formula; space group; method; theoretical absorption onset relative to the band gap [eV]; optical absorption edge at 10 μm⁻¹ (direct transitions only) [eV]; optical absorption coefficient for vertical transitions at a wavelength of 589 nm [per μm]; ideal solar cell efficiency for a 0.5 μm thick absorber with direct absorption only [%]
AcLi2KAs2; P-3m1; r2SCAN+rVV10 shifted to the HSE06 gap; 0.39; 2.17; 5.5; 18.1
HgCeRbSe3; Cmcm; r2SCAN+rVV10 shifted to the HSE06 gap; 0.62; 4.09; 0.00; 2.3